Simulation summary

Compound	Symmetry	Functional	Theoretical band gap [eV]
antiperovskite Li3OCl	-	r2SCAN+rVV10	5.6
CrTi15S32	R-3m	r2SCANh	0.0